First-principles data

| formula | case | method | remark | initial-state ΔBE(Zn 1s) vs. the Zn mean in the defect-free film [eV] | initial-state chemical shift of the Zn 1s XPS binding energy from the same atom's defect-free value [eV] |
|---|---|---|---|---|---|
| In-Ga-Zn oxide (amorphous, 1:3:6 metal atomic ratio) | Zn atom (bonded to 4 O; 1.98 Å from the defect) at an O vacancy (charge +2; the missing O was bonded to 1 In and 3 Zn; nearest metals Zn at 2.0 Å, Zn at 2.0 Å, In at 2.4 Å, Zn at 2.5 Å and Zn at 2.9 Å) | r²SCAN | not checked against measurements; a learned potential made the glass; without the cell's charged background, about 0.2 eV higher per unit of positive charge; with the core hole its sign may differ | -0.06 | -0.07 |